crystal  case  method  remark  result
RuCl4 adsorbed on Ru/Si-terminated CsCl-type RuSi(110) precovered with 4.1 I per nm²  0.97 nm² cell  RPBE//rev-vdW-DF2  the same calculation in rev-vdW-DF2 missed its lab check on clean surfaces; the layer rearranges into a higher form than its reference, and a lower one may exist; an adsorbed state may be short-lived  adsorption energy, with more negative values meaning stronger binding -0.50 eV; E_ads − E_ads(clean surface), positive if weaker 1.84 eV
adsorbed Cl atom on the Si-terminated NbSi2(10-12) surface precovered with 16.3 F atoms/nm²  lateral cell area: 1.53 nm²  optB88-vdW//rev-vdW-DF2  the same calculation in rev-vdW-DF2 missed its lab check on clean surfaces; the surface itself rearranges; the layer has a lower arrangement that the search missed; may include a further rebuilding of the surface  adsorption energy, with more negative values meaning stronger binding -2.85 eV
atom of chlorine bound to the silicon-terminated (111) face of NiSi2 already covered with 3.5 CH3 units per square nanometer  lateral cell area: 1.15 nm²  optB88-vdW//rev-vdW-DF2  the same calculation in rev-vdW-DF2 missed its lab check on clean surfaces  adsorption energy, with more negative values meaning stronger binding -3.56 eV; E_ads − E_ads(clean surface), positive if weaker 0.01 eV
RhCl(CO)2(ads) on (Al,Rh)-terminated RhAl(110) (Rh precoverage = 15.8 atoms/nm²)  lateral cell area: 1.01 nm²  RPBE//rev-vdW-DF2  the same calculation in rev-vdW-DF2 missed its lab check on clean surfaces; the surface itself rearranges  adsorption energy, with more negative values meaning stronger binding -2.48 eV
MoCl5 adsorbed on Si-terminated tetragonal MoSi2(112) precovered with 5.6 I per nm²  1.24 nm² cell  r²SCAN+rVV10//rev-vdW-DF2  the same calculation in rev-vdW-DF2 missed its lab check on clean surfaces; the surface itself rearranges; the layer rearranges into a higher form than its reference, and a lower one may exist; the search may have missed a lower arrangement of the layer  adsorption energy, with more negative values meaning stronger binding -1.43 eV
additional Cl atom adsorbed on the Si-terminated (111) surface of CoSi2 carrying 9.0 preadsorbed Cl per nm²  lateral cell area: 1.12 nm²  r²SCAN+rVV10//rev-vdW-DF2  the same calculation in rev-vdW-DF2 missed its lab check on clean surfaces; the surface itself rearranges; the layer rearranges into a higher form than its reference, and a lower one may exist; may include a further rebuilding of the surface  adsorption energy, with more negative values meaning stronger binding -2.15 eV; E_ads − E_ads(clean surface), positive if weaker 1.22 eV
cyclo[C(CH2CH3)CH2CH2CH2CH] surface species on rhodium (100)  -  rev-vdW-DF2  this method missed its lab check  adsorption energy, with more negative values meaning stronger binding -1.63 eV; energy of formation from CH4(g) and H2(g) 4.25 eV
CH3CH(CH3)OH on the Ru(0001) surface at a 2,4-dimethylpentadienyl precoverage of 1.3 nm⁻²  1.59 nm² cell, dmpd: 2,4-dimethylpentadienyl  rev-vdW-DF2  this method missed its lab check on clean surfaces  adsorption energy, with more negative values meaning stronger binding -0.76 eV